crystal, symmetry, system, method, result
Mo3ReS4Se4, Pm, +2.4% biaxial strain in the (001) plane, LDA, mean density of states in a window of roughly ±0.4 eV centred on EF 0.288 states/eV per atom
CN2Nb2Ti, #44, uniaxial [001] strain of +2.25%, PBEsol, lattice constant a 3.039 Å; cell parameter along the b axis 4.322 Å; c 9.509 Å; crystallographic density Dx 7.277 g cm⁻³; mean NN distance 2.142 Å; shortest center-to-vertex distance in the Nb coordination polyhedron 2.163 Å
cesium hexafluorosilicate, #225, in the unit cell of Tl2SiF6, PBEsol, theoretical energy band gap 7.9 eV
ordered Al0.75In0.25N, #221, -, PBEsol, V/N 10 A^3/atom
AlAs4Ga6P3, #160, uniaxial [11-20] strain of +3%, PBEsol, directionally averaged hole effective mass (harmonic mean) 0.145 m_e; strain energy 6.755 meV per atom; uniaxial stress (tension positive) 3.374 GPa
Ba6Cr2W3O18, R-3m, -, PBE+U, lattice constant a 5.761 Å; c 42.41 Å
BaO6PbZr2, #25, ε_biax = -1.5% in the (010) plane, PET-OMat-S+D3(BJ) (machine-learned potential), V/N 15 A^3/atom
Al5As2PSb2, #160, -, r2SCAN, theoretical energy band gap 0.7 eV
Ga5P2As2Sb, Cm, -, PBEsol, theoretical smallest valence-to-conduction band gap at the same k-point 0.500 eV
TaNbGe4, F222, -, PBEsol, mean density of states in a window of roughly ±0.2 eV centred on EF 0.396 states/eV per atom
GeInLi4, #187, -, PBE, mean density of states in a window of roughly ±0.2 eV centred on EF 0.323 states/eV per atom
NaMoS3, Pm-3m, at 6 GPa, LDA, lowest Γ-point phonon frequency excluding acoustic modes (imaginary reported as negative) -30.36 cm^-1